{"compound": "W self-diffusion along the coincidence interface of W(001) with TiN(001)", "system": "8:9 coincidence cell, rotation angle 45°, TiN strained by -0.2% and -0.2%", "method": "PBEsol", "remark": "the same calculation in r2SCAN missed its lab check; an idealized interface", "V_W migration barrier along [010] [eV]": 2.80, "V_W migration barrier along [-100] [eV]": 2.80}